| compound | case | method | remark | O 1s XPS binding energy shift (initial-state approximation) referenced to the mean of all O sites in the defect-free film [eV] | initial-state O 1s core-level binding energy shift relative to the same atom in the defect-free structure [eV] |
|---|---|---|---|---|---|
| amorphous InGaZnO4 cooled from the melt at 270 K/ps | O atom (bonded to 1 In, 1 Ga and 1 Zn; 3.28 Å from the defect) at an O vacancy holding two H (charge 0; as two H on metals; the missing O was bonded to 3 Zn; nearest metals Zn at 1.6 Å, Zn at 2.1 Å, Zn at 2.3 Å, Zn at 3.1 Å and In at 3.7 Å) | r²SCAN | not checked against measurements; a learned potential made the glass; with the core hole its sign may differ | 0.20 | -0.06 |